Crystal & Space group & Theory & Remark & Formation energy per atom [eV atom⁻¹] \\
\hline
In4SbBi3 & P-43m & HSE06 & - & -0.11 \\
Co2Sn3 & P-3m1 & GGA-PBEsol & - & -0.06 \\
Y$_{4}$C$_{3}$ & I$\bar{4}$3d & SCAN & doubtful: it includes the strain energy of another functional's geometry & -0.44 \\
Zn4SSe2Te & Cm & optB88-vdW & doubtful: it includes the strain energy of another functional's geometry & -0.66 \\
Ba$_{2}$CuAg & R3m & GGA-PBEsol & - & -0.12 \\
SnGe$_{3}$STe$_{3}$ & Pm & r²SCAN & - & -0.10 \\
SrInAlTeSe$_{3}$ & Aem2 & r²SCAN & - & -1.24 \\
Na$_{3}$Ba$_{2}$CaP$_{2}$Sb & Amm2 & r²SCAN & - & -0.97 \\
Na$_{4}$AgI$_{5}$ & Immm & r²SCAN & - & -1.35 \\
Mg4ZnSe2Te3 & R3m & LDA & - & -0.81 \\
ScZrTi$_{2}$Bi$_{2}$ & I4mm & LDA & - & -0.46 \\
CdZn$_{3}$Se$_{2}$STe & Cm & LDA & - & -0.60 \\
ScCuZnAl & F$\bar{4}$3m & r²SCAN & - & -0.42 \\
La$_{2}$Zr$_{2}$BiPb & Imma & r2SCAN+SOC & doubtful: it includes the strain energy of another functional's geometry & -0.63 \\
MgS2 & Pa-3 & r2SCAN+D3(BJ)-ATM & - & -1.22 \\
Lu$_{2}$RhNi$_{3}$ & R$\bar{3}$m & GGA-PBEsol & - & -0.58 \\
ScRh$_{2}$PtB & P4/mmm & r²SCAN & - & -0.86 \\
In$_{4}$NPAs$_{2}$ & I$\bar{4}$ & PBEsol+D3(BJ) & - & -0.06 \\
Sc2TiN3 & P-3m1 & r2SCAN+SOC & - & -2.12 \\
K2CdSnS4 & I-4 & LDA & - & -0.93 \\
Ra$_{4}$S$_{3}$O & C2/m & r2SCAN+rVV10 & - & -2.29 \\
Ti$_{2}$BC & Amm2 & RPA@r2SCAN & - & -0.72 \\
ZnAc$_{2}$O$_{4}$ & I4/mmm & GGA-PBEsol & - & -2.80 \\
Nb$_{2}$Te & P4/nmm & PET-OMAD-S (machine-learned potential) & doubtful: it includes the strain energy of another functional's geometry & -0.31 \\